DFT results

We ran DFT-LDA on the perovskite polymorph of KTaO$_3$ ((111) film at 0% biaxial strain, space group Pm-3m) (remark: not checked against measurements) and found that its elastic strain energy relative to the stress-free state is 0.0 meV per formula unit and its average in-plane stress σ$_{avg}$ (> 0 for tension) is 0.0 GPa.